DFT results

Compound, Symmetry, Method, Remark, Formation energy [eV/atom]
BaCaBiF (barium calcium bismuth fluoride), "P4/nmm, #129", HSE06, doubtful: it includes the strain energy of another functional's geometry, -2.12